First-principles data

interstitial F in amorphous In-Ga-Zn oxide (In:Ga:Zn = 1:3:6), mean over sites, Fermi level at the conduction band minimum, against ½F2
functional: HISS
remark: a learned potential made the glass; not checked against measurements
formation energy of the defect in the -1 charge state: -4.04 eV

NiSi [Pnma], neutral Ni vacancy, rich limits set by the pure elements or spontaneous vacancies, ignoring other compounds
functional: PBEsol on r2SCAN geometries
remark: not checked against measurements
Ni-rich formation energy: 2.07 eV
Si-rich formation energy: 0.89 eV

Ta(HCl)NCl adsorbed on N-terminated ε-TaN(10-11)
functional: rev-vdW-DF2
remark: this method missed its lab check; some starts fell apart, so it may be short-lived
ΔE_form (ref. Ta(s), HCl(g), NH₃(g), H₂(g)): -3.35 eV

SiH2Cl adsorbed on Si-terminated C54-TiSi2(111) precovered with 4.4 CH3CH(CH3)O per nm², 1.36 nm² cell
functional: r2SCAN+rVV10//rev-vdW-DF2
remark: the same calculation in rev-vdW-DF2 missed its lab check on clean surfaces; the surface itself rearranges; the layer has a lower arrangement that the search missed; the search may have missed a lower arrangement of the layer
ΔE_form with SiH₄, HCl and H₂ gases as the energy reference: -0.16 eV
change in E_ads with respect to the pristine surface (positive = less strongly bound): 1.17 eV